harmonic transition-state theory on rev-vdW-DF2 gives Ru(CH2CHCH2)2(a) → Ru(CH2CHCH2)(a) + CH2CHCH2(a) on the ruthenium (0001) surface (remark: this method missed its lab check on barriers; close to its periodic image, so may depend on the cell's size) a log10 of the rate constant of the forward reaction in s⁻¹ at 200 °C of 8.1, a log10 of the rate constant of the forward reaction in s⁻¹ at 300 °C of 9.0, a log10 of the rate constant of the forward reaction in s⁻¹ at 400 °C of 9.6 and a log10 of the reverse rate constant in s⁻¹ at 300 °C, per site at unit coverages of 7.0.

harmonic transition-state theory on RPBE//rev-vdW-DF2 predicts that the reaction Rh(MeCp)(chd)* + O* → Rh(chd)* + cyclo[C(CH3)(O)CHCHCHCH]* on Rh(211) precovered with 7.9 O per nm² (1.78 nm² cell, chd: 1,3-cyclohexadiene) (remark: the layer rearranges into a higher form than its reference, and a lower one may exist; an adsorbate's ring lies on the surface, and has nearly left its metal; the barrier may be too high, as the path starts above the reactants' lowest state; the barrier may be too low, as DFT didn't follow the whole path; DFT didn't follow the whole path; may be too fast, as any rise to the separated fragments isn't counted) has a log10 of the forward rate constant in s⁻¹ at 200 °C, per site at unit coverages of -11.9, a log10 of the forward rate constant in s⁻¹ at 300 °C, per site at unit coverages of -7.6 and a log10 of the forward rate constant in s⁻¹ at 400 °C, per site at unit coverages of -4.7.

harmonic transition-state theory on RPBE//rev-vdW-DF2 gives the reaction Ir(C2H4)2(acac)* → Ir(C2H4)(acac)* + C2H4* on Ir(111) precovered with 7.4 Si per nm² (1.61 nm² cell, acac: acetylacetonate) (remark: the surface itself rearranges; may be too fast, as any rise to the separated fragments isn't counted) a log10 of the rate constant of the forward reaction in s⁻¹ at 200 °C of 3.7, a log10 of the rate constant of the forward reaction in s⁻¹ at 300 °C of 5.4, a log10 of the rate constant of the forward reaction in s⁻¹ at 400 °C of 6.6 and a log10 of the probability of reaction per surface impingement from the gas at 300 °C of -4.3.